Computed values

Q: What does DFT (r2SCAN) give for GeN$_{2}$Ti$_{3}$ [P6$_{3}$/mmc]?
A: The RMS Fermi velocity v$_{F}$,rms is 3.68 10⁵ m/s, the plasma frequency ω$_{p}$ along a is 3.67 eV, the Drude plasma frequency for E ∥ b is 3.67 eV and the plasma energy along the c direction is 3.44 eV.

Q: What does DFT (r2SCAN) give for CaMgAl3 [I-4m2]?
A: The RMS Fermi velocity v$_{F}$,rms is 8.52 10⁵ m/s, the plasma frequency ω$_{p}$ along a is 4.94 eV, the Drude plasma frequency for E ∥ b is 4.94 eV and the plasma energy along the c direction is 2.96 eV.

Q: What does DFT (r2SCAN) give for Li$_{2}$Mg$_{2}$Sr [R$\bar{3}$m]?
A: The RMS Fermi velocity v$_{F}$,rms is 6.31 10⁵ m/s, the plasma frequency ω$_{p}$ along a is 4.86 eV, the Drude plasma frequency for E ∥ b is 4.86 eV and the plasma energy along the c direction is 3.50 eV.

Task: estimate the DFT (r2SCAN) result for Nb4AlC2 [P63/mmc].
Answer: RMS Fermi velocity v$_{F}$,rms 3.88 10⁵ m/s, plasma frequency ω$_{p}$ along a 4.63 eV, Drude plasma frequency for E ∥ b 4.63 eV and plasma energy along the c direction 2.28 eV

Q: What does DFT (r2SCAN) give for Ni$_{4}$TiZn$_{3}$ [Pmma]?
A: The RMS Fermi velocity v$_{F}$,rms is 3.88 10⁵ m/s, the plasma frequency ω$_{p}$ along a is 4.05 eV, the Drude plasma frequency for E ∥ b is 2.36 eV and the plasma energy along the c direction is 3.85 eV.

Task: estimate the DFT (r2SCAN) result for ScSnZr [P6$_{3}$/mmc].
Answer: RMS Fermi velocity v$_{F}$,rms 3.12 10⁵ m/s, plasma frequency ω$_{p}$ along a 2.56 eV, Drude plasma frequency for E ∥ b 2.56 eV and plasma energy along the c direction 4.65 eV

Task: estimate the DFT (r2SCAN) result for CuInLi$_{2}$ [F$\bar{4}$3m].
Answer: RMS Fermi velocity v$_{F}$,rms 10.74 10⁵ m/s

Task: estimate the DFT (r2SCAN) result for CGaW$_{2}$ [P6$_{3}$/mmc].
Answer: RMS Fermi velocity v$_{F}$,rms 6.07 10⁵ m/s, plasma frequency ω$_{p}$ along a 6.61 eV, Drude plasma frequency for E ∥ b 6.61 eV and plasma energy along the c direction 4.34 eV

Q: What does DFT (r2SCAN) give for Ir2InB2 [Cmmm]?
A: The RMS Fermi velocity v$_{F}$,rms is 7.63 10⁵ m/s, the plasma frequency ω$_{p}$ along a is 6.91 eV, the Drude plasma frequency for E ∥ b is 4.60 eV and the plasma energy along the c direction is 5.40 eV.

Task: estimate the DFT (r2SCAN) result for C$_{3}$Ti$_{2}$W$_{2}$ [R$\bar{3}$m].
Answer: RMS Fermi velocity v$_{F}$,rms 5.20 10⁵ m/s, plasma frequency ω$_{p}$ along a 5.25 eV, Drude plasma frequency for E ∥ b 5.25 eV and plasma energy along the c direction 3.68 eV

Task: estimate the DFT (r2SCAN) result for NbNi5Cu2 [I4/mmm].
Answer: RMS Fermi velocity v$_{F}$,rms 3.30 10⁵ m/s, plasma frequency ω$_{p}$ along a 2.75 eV, Drude plasma frequency for E ∥ b 2.75 eV and plasma energy along the c direction 3.60 eV

Task: estimate the DFT (r2SCAN) result for Ni2B [I4/mcm].
Answer: RMS Fermi velocity v$_{F}$,rms 3.85 10⁵ m/s, plasma frequency ω$_{p}$ along a 4.69 eV, Drude plasma frequency for E ∥ b 4.69 eV and plasma energy along the c direction 5.79 eV